{"compound": "asymmetric 38.8° grain boundary (-8 -11 10)/(16 -5 -2) (Σ95) in fcc Cu", "method": "DFT (PBEsol)", "remark": "not checked against measurements; sensitive to the k-points", "grain boundary energy [J m-2]": 1.1}
{"compound": "free-standing ZrO₂ slab (parent phase: monoclinic P21/c, orientation: (111), cation layers: 5)", "system": "with 1 HCl taken up on each face per 49 Å² cell", "method": "r2SCAN+rVV10", "remark": "not checked against measurements; sensitive to the arrangement of H; the k-mesh can miss a band edge", "E_ea relative to the bulk conduction-band edge (mean of both sides) [eV]": 3.92}
{"compound": "Mo self-diffusion along the Σ7 (321)[-111] symmetric tilt grain boundary in bcc Mo", "method": "RPBE", "remark": "the same calculation in r2SCAN missed its lab check", "diffusion barrier of the Mo vacancy along [1̄11] [eV]": 1.06, "diffusion barrier of the Mo vacancy along [14̄5] [eV]": 1.44, "Mo SIA migration energy along [1̄11] [eV]": 0.51, "Mo SIA migration energy along [14̄5] [eV]": 1.79}
{"compound": "w-aluminum nitride", "system": "C replacing N next to an Al vacancy defect (C_N–Vac_Al), charge -2, atom: Al with 3 N at 1.88 to 1.95 Å and 1 C at 1.92 Å, 1.9 Å from the defect", "method": "r2SCAN ΔSCF", "remark": "such values missed their lab check, which had only other elements", "Al 2p core-electron binding energy shift (ΔCEBE) relative to the pristine lattice [eV]": -1.30, "initial-state term of ΔE_B(Al 2p) (defective minus perfect crystal) [eV]": -1.13, "screening contribution to the Al 2p binding-energy shift with respect to the pristine crystal [eV]": -0.17}
{"compound": "zinc-blende SiGe", "space_group": "F-43m", "system": "interstitial Mn, an ordered alloy, net spin 5 μB at charge +2 and 4 μB at charge +1", "method": "hybrid DFT (HSE06)", "remark": "such values missed their lab check", "E_rel (q = +2, from the q = +1 geometry) [eV]": 0.09, "Huang-Rhys parameter for charge state +2, from the relaxed geometry of charge state +1": 4.7, "effective harmonic phonon energy of the q = +2 potential energy curve in the +2/+1 configuration coordinate diagram [meV]": 20, "E_rel (q = +1, from the q = +2 geometry) [eV]": 0.09, "Huang-Rhys parameter for charge state +1, from the relaxed geometry of charge state +2": 4.2, "effective harmonic phonon energy of the q = +1 potential energy curve in the +2/+1 configuration coordinate diagram [meV]": 21}
{"compound": "β-silicon nitride", "system": "As replacing Si (As_Si), charge +1, no free-carrier scattering, 1e20 defects/cm³, averaged over directions", "method": "r2SCAN + T-matrix and Boltzmann transport", "remark": "this method missed its lab check on dopants that give free carriers; the defect's scattering is probably a little low; this method makes the pure crystal's conductivity far too high", "LTC at 300 K with the defect modelled solely by changes in interatomic force constants [W/m·K]": 190}
{"compound": "titanium (Ti)", "space_group": "P6₃/mmc, no. 194", "system": "H hopping between interstitial positions, no tunneling, in the fastest direction, nearly isotropic", "method": "r2SCAN+rVV10 + harmonic transition-state theory on rescaled r2SCAN geometries and vibrations", "remark": "the same calculation in r2SCAN missed its lab check on activation energies", "log10 diffusivity (m²/s, T = 100 °C)": -14.2, "log10 diffusivity (m²/s, T = 400 °C)": -10.5, "log10 diffusivity (m²/s, T = 800 °C)": -8.9, "activation energy for diffusion from the Arrhenius slope at 400 °C [eV]": 0.60, "log₁₀[D₀/(m² s⁻¹)] at 400 °C": -6.1}
{"compound": "amorphous oxide with a metal composition of In:Ga:Zn = 2:1:1", "system": "O atom (neighbours In at 2.15 Å (which has 5 O), In at 2.18 Å (5 O), In at 2.21 Å (6 O), In at 2.22 Å (5 O); 2.6 Å from the defect) at an O vacancy (charge +1; the missing O was bonded to 3 In and 1 Zn; nearest metals In at 2.0 Å, Zn at 2.1 Å, In at 2.3 Å, In at 2.3 Å and In at 3.7 Å)", "method": "HSE06 on r2SCAN geometries", "remark": "a learned potential made the glass; it may ionize in a larger cell; this form is never the stable one in HSE06", "s contribution to the local spin moment in the PAW sphere [electrons]": 0.010, "p-orbital spin population in the atom's PAW sphere [electrons]": 0.026}
{"compound": "InGaZnO₄ (amorphous, quench rate = 270 K/ps)", "system": "O atom (bonded to 1 In, 2 Ga and 1 Zn; to 2 Ga and 1 Zn without the defect; 3.36 Å from the defect) at an O vacancy holding two H (charge 0; as two H on metals; the missing O was bonded to 2 In and 2 Zn; nearest metals Zn at 1.8 Å, Zn at 2.0 Å, In at 2.2 Å, Ga at 3.4 Å and Ga at 3.5 Å)", "method": "HSE06 on r2SCAN geometries", "remark": "such values missed their lab check; a learned potential made the glass; includes a lasting rearrangement of the glass", "oxygen-17 quadrupolar coupling C_Q [MHz]": 3.48}
{"compound": "2H-molybdenum disulfide", "space_group": "P6₃/mmc, no. 194", "system": "C replacing S next to H at an interstitial site (C_S–Hᵢ), 2H polytype, at the measured lattice, charge -1, C3v symmetry, local vibrational mode: the highest of 5, mainly a stretch of C-H", "method": "RPBE", "harmonic vibrational frequency [cm-1]": 3070}
{"compound": "single Mo adatom on the Ru(0001) surface alloy with 25 at.% Ni in the outermost layer", "method": "r2SCAN+rVV10", "remark": "not checked against measurements; the added element's arrangement is assumed", "lowest hopping diffusion barrier [eV]": 0.790}
{"compound": "amorphous In-Ga-Zn oxide (In:Ga:Zn = 5:1:3)", "system": "Ga atom (neighbours O at 1.82, 1.83, 1.83 and 1.89 Å; nearest metal In at 3.00 Å), defect-free, quenched sample 3", "method": "HSE06 ΔSCF on r2SCAN geometries", "remark": "not checked against measurements; a learned potential made the glass", "core-electron binding energy shift ΔCEBE of Ga 2p from the Ga mean in the defect-free film [eV]": -0.26}